First-principles data

| Crystal | Symmetry | System | Method | Remark | Result |
|---|---|---|---|---|---|
| Al2GaLa2Ge | No. 187 | +1% (0001) biaxial strain, out-of-plane dimension fixed | WC | - | density of states within about 0.2 eV of the Fermi energy 0.450 states/eV per atom; E_strained − E_unstrained 2.883 meV atom⁻¹; average in-plane stress (σ_xx + σ_yy)/2 (tensile > 0) 1.948 GPa |
| ZrTi3 | No. 65 | with the lattice vectors of Sc3Zr | DFT-r2SCAN | doubtful | density of states within about 0.2 eV of the Fermi energy 1.431 states/eV per atom; Fermi-surface average of v_F 2.414 10⁵ m/s; spin polarization P close to the Fermi level 20.64 %; largest atomic spin magnetic moment 1.470 μ_B; direction-averaged Drude plasma frequency 3.373 eV; orientation-averaged ρλ product 12.75 10⁻¹⁶ Ω m² |
| Zn3Zr2Nb | No. 123 | - | DFT-r2SCAN | - | density of states within about 0.2 eV of the Fermi energy 0.561 states/eV per atom; direction-averaged Drude plasma frequency 2.924 eV; Drude plasma frequency for light polarized in the basal plane 3.278 eV; orientation-averaged ρλ product 19.18 10⁻¹⁶ Ω m²; ρ_0λ within the basal plane 15.81 10⁻¹⁶ Ω m² |
| In4PdNi | No. 123 | - | rev-vdW-DF2 | - | density of states within about 0.2 eV of the Fermi energy 0.446 states/eV per atom |
| SnAgPd2 | No. 123 | - | r2SCAN+rVV10 | - | density of states within about 0.2 eV of the Fermi energy 0.426 states/eV per atom |
| TiMo2Sb | P42/mmc | - | BEEF-vdW | - | density of states within about 0.2 eV of the Fermi energy 0.560 states/eV per atom |
| HfTe2S | No. 11 | - | r2SCAN+D3(BJ)-ATM | - | density of states within about 0.2 eV of the Fermi energy 0.217 states/eV per atom |
| Si4C3Ge | No. 215 | pressure: 4 GPa | WC | - | density of states within about 0.2 eV of the Fermi energy 0.150 states/eV per atom |
| CuLa2CaBa | No. 123 | - | DFT-r2SCAN | - | density of states within about 0.2 eV of the Fermi energy 1.374 states/eV per atom; direction-averaged Drude plasma frequency 2.499 eV; Drude plasma frequency for light polarized in the basal plane 2.331 eV; intraband plasma frequency ω_p (E ∥ c) 2.806 eV; orientation-averaged ρλ product 23.62 10⁻¹⁶ Ω m²; ρ_0λ within the basal plane 29.25 10⁻¹⁶ Ω m² |
| ZnIr2Zr | No. 225 | - | DFT-HSE06 | - | density of states within about 0.2 eV of the Fermi energy 0.056 states/eV per atom |
| TiW2Si2C5 | No. 160 | ε_[0001] = +3%, uniaxial | optB86b-vdW | - | density of states within about 0.2 eV of the Fermi energy 0.361 states/eV per atom |
| ZrLaBa2O6 | No. 12 | uniaxially strained by -2.4% along [010], zero transverse strain | DFT-HSE06 | - | density of states within about 0.2 eV of the Fermi energy 0.769 states/eV per atom; E_strained − E_unstrained 4.914 meV atom⁻¹; longitudinal stress in uniaxial tension (+) or compression (−) -4.104 GPa |
| Pt5SiP | No. 123 | - | rMS-RPBEl | - | density of states within about 0.2 eV of the Fermi energy 0.425 states/eV per atom |
| GaRh2Hf | No. 139 | - | DFT-r2SCAN | - | density of states within about 0.2 eV of the Fermi energy 0.248 states/eV per atom; Fermi-surface average of v_F 7.504 10⁵ m/s; direction-averaged Drude plasma frequency 4.974 eV; intraband plasma frequency ω_p (E ∥ c) 8.157 eV; orientation-averaged ρλ product 15.63 10⁻¹⁶ Ω m²; ρ_0λ within the basal plane 90.79 10⁻¹⁶ Ω m² |
| LaYRu2Si2 | P4mm | - | r2SCAN+SOC | - | density of states within about 0.2 eV of the Fermi energy 0.672 states/eV per atom |
| NbSr2O4 | No. 139 | pressure: 5 GPa | r2SCAN+D3(BJ) | - | density of states within about 0.2 eV of the Fermi energy 0.390 states/eV per atom |